Hf2As2S (P-3m1) by DFT-r2SCAN => directionally averaged hole effective mass (harmonic mean) 0.311 mₑ
alpha-Na2CO3, biaxial ε_∥ = +3%, (0001) plane by WC (remark: doubtful) => directionally averaged hole effective mass (harmonic mean) 2.304 mₑ
InAu7O4 (C2/m), +3% (100) biaxial strain, out-of-plane dimension fixed by TPSS (remark: doubtful) => directionally averaged hole effective mass (harmonic mean) 0.300 mₑ
CaCl2, two-dimensional structure, in-plane uniaxial ε = +3%, ⊥ shortest lattice translation, other dimensions kept constant by DFT-PBEsol (remark: doubtful) => directionally averaged hole effective mass (harmonic mean) 3.230 mₑ
Y2Ga2AlInN6 (P1), -1.5% strain applied along the [001] axis by DFT (LDA) => directionally averaged hole effective mass (harmonic mean) 1.520 mₑ, energy difference ΔE with respect to the unstrained lattice 1.280 meV/atom, tension-positive uniaxial stress -1.962 GPa
Sc4InGaN6 (C2/m) by DFT-PBE (remark: doubtful) => directionally averaged hole effective mass (harmonic mean) 0.457 mₑ
HfSi5N8 (R-3m) by DFT-r2SCAN => directionally averaged hole effective mass (harmonic mean) 0.632 mₑ
ScSi2NbO8 (I-4m2), -1.2% biaxial strain in the (110) plane by DFT-r2SCAN => directionally averaged hole effective mass (harmonic mean) 2.346 mₑ, energy difference ΔE with respect to the unstrained lattice 3.699 meV/atom, average in-plane stress (σ_xx + σ_yy)/2 (tensile > 0) -4.454 GPa
GeSiO4 (P21), +2% strain applied along the [100] axis by DFT-PBE (remark: doubtful) => directionally averaged hole effective mass (harmonic mean) 2.857 mₑ
BaSrIn2O5 (Cc) by DFT-r2SCAN (remark: doubtful) => directionally averaged hole effective mass (harmonic mean) 0.725 mₑ
SnSi4Ge5 (I-4), +1.6% strain applied along the [001] axis by DFT (LDA) => directionally averaged hole effective mass (harmonic mean) 0.139 mₑ, energy difference ΔE with respect to the unstrained lattice 1.917 meV/atom, tension-positive uniaxial stress 1.778 GPa
Ga8Se7S (P3m1), -3.6% (0001) biaxial strain, out-of-plane dimension fixed by PBE+D3(BJ) => directionally averaged hole effective mass (harmonic mean) 0.288 mₑ, average in-plane stress (σ_xx + σ_yy)/2 (tensile > 0) -5.126 GPa
Mg3CdHgSSe4 (Pm), biaxial ε_∥ = -1.2%, (001) plane by DFT-PBEsol => directionally averaged hole effective mass (harmonic mean) 0.272 mₑ, energy difference ΔE with respect to the unstrained lattice 2.151 meV/atom, average in-plane stress (σ_xx + σ_yy)/2 (tensile > 0) -1.043 GPa
GaHfN2F (P-6m2) by r²SCAN+rVV10 => directionally averaged hole effective mass (harmonic mean) 0.326 mₑ
PbZn3Se2Te2 (Pm) by DFT-PBE (remark: doubtful) => directionally averaged hole effective mass (harmonic mean) 0.512 mₑ
InAl3O6 (Cm), biaxial ε_∥ = -1.5%, (100) plane by DFT-PBEsol => directionally averaged hole effective mass (harmonic mean) 2.961 mₑ, energy difference ΔE with respect to the unstrained lattice 4.498 meV/atom, average in-plane stress (σ_xx + σ_yy)/2 (tensile > 0) -4.396 GPa